InGa3Se4 (No. 156), -2% equibiaxial strain in (0001)
functional: PBE+D3(BJ)
ε_⊥ (normal to the (0001) plane): 1.289 %

CuPt-ordered GaAlAs2, +1.2% equibiaxial strain in (0001)
functional: GGA-PBE
ε_⊥ (normal to the (0001) plane): -0.527 %

In2AlGaO6 (R3), -2% biaxial strain in the (0001) plane
functional: GGA-PBE
ε_⊥ (normal to the (0001) plane): 1.543 %

Ti2Sn (No. 194), -0.5% equibiaxial strain in (0001)
functional: GGA-PBEsol
ε_⊥ (normal to the (0001) plane): 0.174 %